Computed values

Pca2₁ Hf0.5Zr0.5O2 with 6.25% Al on cation sites, compensated by vacancies on 1.56% of O sites, (111)-oriented film, ε = -1% (biaxial), one Hf15Zr15Al2O63 special quasirandom structure, monodomain, x1 along the long cell axis, x3 along P referenced to fluorite by GGA-PBEsol (remark: not checked against measurements) -> C11 348 GPa, C22 388 GPa, C33 387 GPa, C23 133 GPa, C13 113 GPa, C12 140 GPa
amorphous 2:1:1 indium-gallium-zinc oxide, Zn atom (bonded to 4 O; 3.70 Å from the defect) at interstitial H (charge -1; as H on metal; nearest metals Ga at 1.6 Å, In at 2.1 Å, Ga at 2.9 Å, Ga at 3.3 Å and Ga at 3.7 Å) by LAK on r²SCAN geometries (remark: such values missed their lab check; a learned potential made the glass; usually not the lowest form at this charge; includes a lasting rearrangement of the glass) -> ⁶⁷Zn C_Q -21.0 MHz
O-covered Ir(111) (3.9 O atoms per nm² on the terrace), etch step *IrO2 + *O → IrO3(g) (the Ir is an adatom, and takes O from the terrace), in-plane supercell area: 1.02 nm2 by transition-state theory on r²SCAN+rVV10 (remark: not checked against measurements; a higher saddle may lie on the way; its electronic state is in doubt; the products lie above the transition state) -> log10 of the barrier-crossing rate constant in s⁻¹ at 25 °C -5.7, log10 of the barrier-crossing rate constant in s⁻¹ at 250 °C 2.4, log10 of the barrier-crossing rate constant in s⁻¹ at 600 °C 6.7
bare AlN(10-10), surface Al atom (bonded to 3 N, and to C of the adsorbate; 0.1 Å below the adsorbate-free surface's top heavy atom) beside intact adsorbed MgCp2, coverage 1.08 per nm² by HSE06 ΔSCF on r²SCAN+rVV10 geometries (remark: its lab check passed, but had no case like this; partly dissociated, with a bond stretched by over 18%; its calibration, in a metal, may not carry over) -> aluminum 2p3/2 ionisation energy referred to the adsorbate-free surface's vacuum level after calibration against a single measured line 78.28 eV